First-principles data

InN / r2SCAN / theoretical density: 6.86 g/cm^3 / cohesive energy per atom: 3.69 eV/atom; vs measured: density = 6.88 g/cm³, cohesive energy = 3.99 eV per atom (wurtzite)
VLiO₃ [R3̄, no. 148] / r2SCAN / theoretical density: 3.64 g/cm^3 / energy above the lowest-energy combination of other phases: 7 meV/atom / cohesive energy per atom: 5.48 eV/atom; vs measured: VLiO3 (C2/c): density = 3.005 g/cm³ (single crystal, Archimedes)
Sr₆YRhB₆O₁₈ [R3̄, no. 148] / r2SCAN / theoretical density: 4.51 g/cm^3 / energy above the lowest-energy combination of other phases: -18 meV/atom / cohesive energy per atom: 6.35 eV/atom
Mo₄O₁₁ [Pmc2₁, no. 26] / r2SCAN+U / theoretical density: 3.99 g/cm^3 / energy above the lowest-energy combination of other phases: 9 meV/atom
CS₂ [Cmce, no. 64] / r2SCAN+rVV10 / theoretical density: 1.67 g/cm^3 / energy above the lowest-energy combination of other phases: 309 meV/atom / cohesive energy per atom: 4.31 eV/atom; vs measured: density = 1.554 g/cm³
In₃Y₇N₂ [I4/mmm, no. 139] / r2SCAN+rVV10 / theoretical density: 5.75 g/cm^3 / energy above the lowest-energy combination of other phases: 40 meV/atom / cohesive energy per atom: 5.07 eV/atom / DOS at the Fermi level: 0.18 per eV per atom
RuBe₈Cd₃₁Te₄₀ [P1, no. 1] / r2SCAN+rVV10 / theoretical density: 5.76 g/cm^3 / energy above the lowest-energy combination of other phases: 46 meV/atom / cohesive energy per atom: 2.70 eV/atom / DOS at the Fermi level: 0.00 per eV per atom
Mo₃₁ZrS₆₄ [P6̄m2, no. 187] / r2SCAN+rVV10 / theoretical density: 4.89 g/cm^3 / energy above the lowest-energy combination of other phases: 17 meV/atom / cohesive energy per atom: 5.05 eV/atom
TiMnSe₄ [P2/m, no. 10] / r2SCAN+U+rVV10 / theoretical density: 5.26 g/cm^3 / energy above the lowest-energy combination of other phases: 78 meV/atom / DOS at the Fermi level: 0.40 per eV per atom
Sr₂GeO₄ [I4/mmm, no. 139], non-spin-polarized / r2SCAN / theoretical density: 5.70 g/cm^3 / cohesive energy per atom: 5.36 eV/atom
TaLu₃O₇ [C222₁, no. 20] / r2SCAN / theoretical density: 9.68 g/cm^3 / energy above the lowest-energy combination of other phases: 14 meV/atom / cohesive energy per atom: 7.37 eV/atom
Ga₃Nb [Pm3̄m, no. 221] / r2SCAN / theoretical density: 7.90 g/cm^3 / energy above the lowest-energy combination of other phases: 231 meV/atom / cohesive energy per atom: 3.85 eV/atom / DOS at the Fermi level: 0.64 per eV per atom
NiUAs₂ [P4/nmm, no. 129] / r2SCAN / theoretical density: 10.14 g/cm^3 / energy above the lowest-energy combination of other phases: 20 meV/atom / cohesive energy per atom: 4.73 eV/atom / DOS at the Fermi level: 0.58 per eV per atom
sillenite GaBi₁₂O₂₀ / r2SCAN+rVV10 / theoretical density: 9.48 g/cm^3 / energy above the lowest-energy combination of other phases: 18 meV/atom / cohesive energy per atom: 4.12 eV/atom / DOS at the Fermi level: 0.36 per eV per atom
W13Mo3 [Amm2] / r2SCAN / theoretical density: 17.52 g/cm^3 / energy above the lowest-energy combination of other phases: 3 meV/atom / cohesive energy per atom: 7.53 eV/atom / DOS at the Fermi level: 0.38 per eV per atom
In₃Ca₈ [P1̄, no. 2] / r2SCAN+rVV10 / theoretical density: 3.05 g/cm^3 / energy above the lowest-energy combination of other phases: -12 meV/atom / cohesive energy per atom: 2.75 eV/atom / DOS at the Fermi level: 0.32 per eV per atom
Sn₃Bi₂Te₆ [R3̄m, no. 166] / r2SCAN / theoretical density: 6.79 g/cm^3 / energy above the lowest-energy combination of other phases: 0 meV/atom / cohesive energy per atom: 2.80 eV/atom
AlIn₅Hf₄ [C2/m, no. 12], non-spin-polarized / r2SCAN+rVV10 / theoretical density: 10.21 g/cm^3 / cohesive energy per atom: 4.61 eV/atom / DOS at the Fermi level: 0.454 per eV per atom
gamma-PbGe₄O₉ / r2SCAN / theoretical density: 5.94 g/cm^3 / energy above the lowest-energy combination of other phases: 23 meV/atom / cohesive energy per atom: 4.83 eV/atom; vs measured: PbGe4O9 (otjisumeite): density = 5.77 g/cm³ (single crystal, calculated from X-ray cell)
ZrHfO [P3̄1m, no. 162] / r2SCAN / theoretical density: 10.16 g/cm^3 / energy above the lowest-energy combination of other phases: 17 meV/atom / cohesive energy per atom: 6.91 eV/atom / DOS at the Fermi level: 0.27 per eV per atom
AlNi₃GdB [P6/mmm, no. 191] / r2SCAN / theoretical density: 7.89 g/cm^3 / energy above the lowest-energy combination of other phases: -19 meV/atom / cohesive energy per atom: 5.19 eV/atom / DOS at the Fermi level: 0.63 per eV per atom
Ti6TaRe2 [C2/m] / r2SCAN / theoretical density: 9.43 g/cm^3 / energy above the lowest-energy combination of other phases: 4 meV/atom / cohesive energy per atom: 5.88 eV/atom / DOS at the Fermi level: 1.14 per eV per atom
Mo₂Ba₃O₉ [R3̄c, no. 167] / r2SCAN+U / theoretical density: 6.01 g/cm^3 / energy above the lowest-energy combination of other phases: 7 meV/atom
InMn₇N₂ [P4/mmm, no. 123] / r2SCAN+rVV10 / theoretical density: 6.81 g/cm^3 / energy above the lowest-energy combination of other phases: -1 meV/atom / cohesive energy per atom: 4.00 eV/atom / DOS at the Fermi level: 0.54 per eV per atom